Computed values

HSE06 gives Cs3BS3 (R-3c) a calculated direct band gap of 3.16 eV and a calculated band gap including spin-orbit coupling of 3.15 eV.
HSE06 predicts that K$_{3}$CuSnSi$_{3}$ (No. 31) has a calculated direct band gap of 1.52 eV and a calculated band gap including spin-orbit coupling of 1.46 eV.
HSE06 gives BiZn$_{6}$IO$_{12}$ (No. 148) a calculated direct band gap of 2.69 eV and a calculated band gap including spin-orbit coupling of 2.39 eV.
HSE06 gives double perovskite Ba2ScNbO6 (Fm-3m) a calculated direct band gap of 4.28 eV, a calculated band gap including spin-orbit coupling of 4.26 eV, a density of 6.09 g/cm3 and an energy above the lowest-energy combination of other phases of -74 meV/atom.
HSE06 gives Li$_{10}$Mg$_{9}$Ta$_{4}$O$_{24}$ (No. 1) a calculated direct band gap of 5.97 eV.
HSE06 predicts that Zn$_{3}$W$_{3}$O$_{8}$ (No. 186) has a calculated direct band gap of 2.04 eV and a calculated band gap including spin-orbit coupling of 1.93 eV.
r2SCANh predicts that perovskite zinc metagermanate (No. 62) has a calculated direct band gap of 3.86 eV, a calculated band gap including spin-orbit coupling of 3.86 eV, a density of 6.74 g/cm3 and an energy above the lowest-energy combination of other phases of 101 meV/atom.
HSE06 gives BiRu$_{2}$O$_{6}$ (No. 162) a calculated direct band gap of 0.70 eV.
HSE06 gives Bi3ScS6 (R-3) a calculated direct band gap of 2.36 eV.
HSE06 predicts that Ra2Ba2O(O2)3 (Pmma) has a calculated direct band gap of 3.33 eV and a density of 6.82 g/cm3.
HSE06 gives Hg3SeS2 (Cc) a calculated direct band gap of 0.17 eV and a calculated band gap including spin-orbit coupling of 0.14 eV.
HSE06 predicts that NaCoF$_{3}$ (No. 62) has a calculated direct band gap of 5.12 eV, a density of 3.88 g/cm3 and an energy above the lowest-energy combination of other phases of -9 meV/atom.